First-principles data

Compound & System & Method & Remark & Result \\
\hline
InGaZnO$_{4}$ (amorphous, low density, 5.24 g/cm³) & In atom (with a share of the trapped electrons; neighbours O at 2.05, 2.10, 2.15 and 2.22 Å; nearest metal In at 2.81 Å; 5.82 Å from the defect) at an O vacancy holding one H (charge -1; as H on metal; the missing O was bonded to 2 Ga and 1 Zn; nearest metals Ga at 1.8 Å, Zn at 2.0 Å, Ga at 2.8 Å, Zn at 3.1 Å and Zn at 3.6 Å) & LAK on r2SCAN geometries & such values missed their lab check, which had only other elements; a learned potential made the glass; it may ionize in a larger cell; metals trap two of the electrons, and in HSE06 such forms are almost never as stable as charge +1; the sign means little, as η is near 1 & C_Q(¹¹⁵In) -188 MHz; η (EFG) 0.94 \\
SiO$_{2}$(101) surface in the α-cristobalite phase with a silanol number of 4.9 OH/nm² (single silanols) & etch step (*O)Si(OH)3 + H2O(g) → *OH + Si(OH)4(g) (H2O breaking the last Si-O back bond, with a neighbouring group of the surface as the proton's relay; once the site has reacted with 2 H2O), 1.63 nm² cell & RPBE//r2SCAN+rVV10 & r2SCAN+rVV10 missed its lab check on barriers & activation barrier relative to the adsorbed reactants 1.79 eV; TS energy relative to isolated reactants 1.44 eV; activation energy of the reverse reaction starting from the adsorbed products 1.77 eV \\